ordered Sc0.5Ga0.25Al0.25N [C2/m] was studied in PBEsol, where its bulk modulus K equals 226 GPa.

YPt2Al3 [P6/mmm] was studied in PBEsol, where its bulk modulus K equals 141 GPa.

Within PBEsol, BaAu2SnTe2Se2 [C2] (remark: doubtful: it relaxed to a cell whose proportions differ from the given one's by over 8%) is found to have a bulk modulus K of 27 GPa.

Within PET-OMAD-S (machine-learned potential), InGaAl2P4 [Amm2] is found to have a bulk modulus K of 77 GPa.

WMnRuAl [F-43m] was studied in HSE06, where its bulk modulus K equals 277 GPa.

Within PET-OMat-S (machine-learned potential), AgPN2 [I-42d] is found to have a bulk modulus K of 174 GPa.

Ti2GeN [R-3m] was studied in PET-OMAD-S (machine-learned potential), where its bulk modulus K equals 161 GPa.

ordered AlSb0.2As0.8 [Immm] was studied in PBEsol, where its bulk modulus K equals 84 GPa.

Li2BeSnTe4 [I-4] was studied in MACE-MPA-0 (machine-learned potential), where its bulk modulus K equals 29 GPa.

Within PET-OMat-S (machine-learned potential), Mg3Zn3Se4Te2 [P3m1] is found to have a bulk modulus K of 45 GPa.

In the lab, GaN (Fm-3m) shows a bulk modulus of 208 GPa (rock salt, high-pressure phase, bulk sample, high-pressure X-ray diffraction). rock-salt gallium(III) nitride [Fm-3m] was studied in r2SCAN, where its bulk modulus K equals 246 GPa.

Ca4TeSIBr [P2/m] was studied in HSE06, where its bulk modulus K equals 29 GPa.

Within PET-OMAD-S (machine-learned potential), Ag2CuAl [Pmmm] is found to have a bulk modulus K of 116 GPa.

Within HSE06+D3(BJ), Sc2N [R-3m] is found to have a bulk modulus K of 120 GPa.

Ti3IrCuIn3 [P-6] was studied in PET-MAD-S 1.6 (machine-learned potential), where its bulk modulus K equals 108 GPa.

Within PBEsol, ordered Ba0.5Sr1.5Pd2Ag [C2] is found to have a bulk modulus K of 61 GPa.

PbAg2Se2 [P-3m1] was studied in PET-OMAD-S (machine-learned potential), where its bulk modulus K equals 58 GPa.

Ni2NbPO7 [Cm] was studied in MACE-MPA-0 (machine-learned potential) (remark: not the ground state), where its bulk modulus K equals 120 GPa.

ZrAl2Ga [I4/mmm] was studied in HSE06, where its bulk modulus K equals 110 GPa.

TiRhBi [F-43m] was studied in PBEsol, where its bulk modulus K equals 139 GPa.

SrSn2S3 [P-3m1] was studied in PET-MAD-S 1.6 (machine-learned potential), where its bulk modulus K equals 54 GPa.

Within r2SCAN, BaLa3Zn2 [P4mm] is found to have a bulk modulus K of 28 GPa.

Within SevenNet-0 (machine-learned potential), Au2B [P63/mmc] (remark: doubtful: it relaxed to a cell whose proportions differ from the given one's by over 8%) is found to have a bulk modulus K of 142 GPa.

Within HISS+SOC, Cs2Li4Br5Cl [I-42m] is found to have a bulk modulus K of 19 GPa.